Calculated properties

Calculations on an In2Se3-oct/PtTeS van der Waals heterostructure with r2SCAN+rVV10 with HSE06 band edges yield an electron barrier from the lower sheet into the upper of -0.208 eV.